Calculated properties

Crystal, Symmetry, Theory, Remark, Energy of formation [eV per atom]
VHfSi₂, #166, PBE, doubtful: it includes the strain energy of another functional's geometry, -0.35